Calculated properties

Calculations on a layer of atomic O on the Al-terminated RuAl(100) surface (5.6 O atoms/nm²) with RPBE on rescaled rev-vdW-DF2 geometries (remark: the same calculation in rev-vdW-DF2 missed its lab check on pure metals) yield an E_ads per O atom vs. gas-phase H2O − H2, negative when exothermic of -0.75 eV.